Calculated properties

* ZnAsP(010) surface (space group I2₁2₁2₁, orthorhombic): r²SCAN surface energy 0.64 J/m2